First-principles data

## ZnGaInO4 (space group P2/m), point defect Hf_{Ga}, Ga and Zn ordered in rows, charge +1, atom: Ga with 5 O at 1.87 to 2.41 Å, 3.2 Å from the defect
HSE06 ΔSCF on r2SCAN geometries results
remark: such values missed their lab check, which had only other elements
Ga 2p core-level shift relative to the perfect crystal: 0.55 eV